{"formula": "PdAl intermetallic", "sg": "P213", "case": "(201) facet, outer planes as cut: Pd/Pd/Pd/Al at depths of 0.0/0.4/0.6/0.8 Å", "xc": "rev-vdW-DF2", "remark": "not checked against measurements", "workfunction [eV]": 4.50}
{"formula": "rhodium silicide (Rh2Si)", "sg": "Pnma", "case": "(101) facet, outer planes as cut: Rh/Rh/Si/Si at depths of 0.0/0.2/0.5/1.5 Å, axes: 5.5 × 3.9 × 7.4 Å", "xc": "optB88-vdW//rev-vdW-DF2", "remark": "not checked against measurements", "workfunction [eV]": 4.81}
{"formula": "hafnium monosilicide (101) surface", "sg": "Pnma", "case": "outer planes as cut: Si/Si/HfSi/Hf at depths of 0.0/0.8/1.2/2.3 Å, axes: 6.9 × 3.8 × 5.2 Å", "xc": "optB88-vdW//rev-vdW-DF2", "remark": "not checked against measurements", "workfunction [eV]": 5.12}
{"formula": "zirconium trialuminide (112) surface", "sg": "I4/mmm", "case": "outer planes as cut: Al2/AlZr/Al2/AlZr at depths of 0.0/0.7/1.3/2.0 Å, axes: 4.0 × 4.0 × 17.3 Å", "expt.": "ZrAl3 (phase not stated): work function 3.31 eV (1400 K, approximate)", "xc": "RPBE//rev-vdW-DF2", "remark": "not checked against measurements", "workfunction [eV]": 4.11}